At the DFT (r2SCAN) level, N on O's site with added H near the interface of amorphous Al2O3 on β-Ga2O3(-201) (β-Ga2O3, 1.1 Å from interface 1) (remark: one site in one model; the passivant doesn't stay bonded at the defect; includes a wider rearrangement of the stack; the same calculation in HSE06 missed its lab check) shows a charge transition level (CTL) +2/0 with the β-Ga2O3 VBM set to zero of 0.66 eV.